DFT results

(110)-oriented molybdenum with 4.8 × 10¹⁴ sulfur atoms/cm² added to its bare surface, recoil ejection of MoS from the surface, single trajectory, E<sub>recoil</sub> = 11.47 eV, whole-group kick of MoS (shared ligands counted) outward along the normal, 10 Mo-Mo + 1 Mo-S + 2 S-Mo anchoring bonds, Mo depth 1.74 Å below the highest atom, 0.84 nm² cell at 0 K
functional: r2SCAN molecular dynamics
force pulling the MoS fragment back toward the surface at 131.94 fs: 1.43 eV/Å
force pulling the MoS fragment back toward the surface at 166.96 fs: 0.80 eV/Å
force pulling the MoS fragment back toward the surface at 208.21 fs: 0.36 eV/Å